Simulation summary

With DFT (r2SCAN), we obtain for WGdB2 (Pnma) a net magnetization of 1.80 μ_B/atom.
With r2SCAN+rVV10, we obtain for ordered Cd2I2.5Cl0.5 (P3m1) a volume per atom of 34.4 Å3/atom.
Calculations on UOF2 (Cmcm) with r2SCAN+rVV10 yield a formation energy of -3.89 eV per atom. As measured, UOF2 (phase not stated) has a formation enthalpy of -358.3 kcal/mol (298 K).
Calculations on Ba2UVO6 (Fm-3m) with r2SCAN+U (remark: the magnetic order is undecided) yield a largest atomic magnetic moment of 1.51 Bohr magnetons, a volume magnetization μ0M of 0.24 T and an energy by which FM order is favored over the best competing order of 0.0 meV per magnetic atom.